First-principles data

[Boltzmann equation in PET-MAD, on a structure that the potential relaxed and DFT didn't] In5As3P2 [C2, monoclinic], temperature: 300: mean lattice thermal conductivity at 300 K by the Boltzmann equation in a learned potential = 28.65 W/(m K), lattice thermal conductivity in its best direction at 300 K by the Boltzmann equation in a learned potential = 31.12 W/(m K), lattice thermal conductivity in its worst direction at 300 K by the Boltzmann equation in a learned potential = 25.19 W/(m K), ratio of the best direction's lattice thermal conductivity to the worst's at 300 K by the Boltzmann equation in a learned potential = 1.23, mean lattice thermal conductivity with one isotope of each element at 300 K by the Boltzmann equation in a learned potential = 28.70 W/(m K), mean width of the phonons, as a share of their frequency, at 300 K by the Boltzmann equation in a learned potential = 1.05 %